When CsBaSr2Mg7Al9N16 in P1 is calculated with r²SCAN, harmonic, the lowest Γ-point optical phonon frequency (r2SCAN, negative if imaginary) is 64 1/cm, the ω_max(Γ) (r2SCAN, no LO-TO splitting) is 826 1/cm, the softest cell-doubling zone-boundary phonon in r2SCAN (imaginary frequencies given as negative) is 52 1/cm, the r²SCAN minimum phonon frequency (negative if imaginary, otherwise set to 0) is 0 1/cm, the maximum phonon frequency (r2SCAN) is 855 1/cm and the average phonon frequency (r2SCAN) is 413 1/cm.
We ran r²SCAN+rVV10, harmonic on Sr5Ge2Te2 in Cmce and found that its lowest Γ-point optical phonon frequency (r2SCAN, negative if imaginary) is 54 1/cm, its ω_max(Γ) (r2SCAN, no LO-TO splitting) is 173 1/cm, its softest cell-doubling zone-boundary phonon in r2SCAN (imaginary frequencies given as negative) is 27 1/cm, its r²SCAN minimum phonon frequency (negative if imaginary, otherwise set to 0) is 0 1/cm, its maximum phonon frequency (r2SCAN) is 174 1/cm and its average phonon frequency (r2SCAN) is 107 1/cm.
When La2IrO6 in P2_1/c is calculated with harmonic phonons (r²SCAN, with PBEsol+U's Born charges), the lowest Γ-point optical phonon frequency (r2SCAN, negative if imaginary) is 72 1/cm, the ω_max(Γ) (r2SCAN, no LO-TO splitting) is 698 1/cm, the softest cell-doubling zone-boundary phonon in r2SCAN (imaginary frequencies given as negative) is 45 1/cm, the r²SCAN minimum phonon frequency (negative if imaginary, otherwise set to 0) is 0 1/cm, the maximum phonon frequency (r2SCAN) is 698 1/cm and the average phonon frequency (r2SCAN) is 320 1/cm.